Y2TeS in R3m
functional: r2SCAN
lattice constant a: 4.029 Å
lattice constant c: 21.34 Å
density: 5.603 g/cm³
mean distance to the nearest neighbour: 2.835 Å

BeAt2 in C2/c
functional: r²SCAN+D3(BJ)
lattice constant a: 8.759 Å
lattice constant b: 11.65 Å
lattice constant c: 6.181 Å
density: 6.371 g/cm³
mean distance to the nearest neighbour: 2.521 Å
mean distance from Be to its 4 nearest neighbours: 2.521 Å

Nb4CN3 in P-3m1
functional: r2SCAN
lattice constant a: 3.000 Å
lattice constant c: 11.06 Å
density: 8.197 g/cm³
mean distance to the nearest neighbour: 2.198 Å

ZnAl4As4S in R3m, +1.6% biaxial strain in the (0001) plane
functional: r2SCAN
lattice constant a: 4.051 Å
lattice constant c: 48.19 Å
density: 3.674 g/cm³
mean distance to the nearest neighbour: 2.418 Å
shortest distance from Al to its first shell of neighbours: 2.284 Å
longest distance from Al to its first shell of neighbours: 2.473 Å